Computed values

formula & symmetry & functional & mean atomic volume [A^3/atom] \\
\hline
CsNaTlSb & R3m & r2SCAN+rVV10 & 39.3 \\
CrNbO4 & Pbcn & r2SCAN+U & 10.8 \\
MnPdPtCu & F-43m & r²SCAN & 14.1 \\
TiFe$_{4}$Cu & F$\bar{4}$3m & r²SCAN & 12.8 \\